NbHfCN [Pmma, #51] / PET-MAD-S 1.6 (machine-learned potential) / bulk modulus: 240 GPa